crystal & symmetry & functional & nearest neighbours (Cr–S) [Å] & nearest neighbours (Sb–S) [Å] \\
\hline
CrSb3S8 & R-3m & r²SCAN+rVV10 & 2.41 & 2.58 \\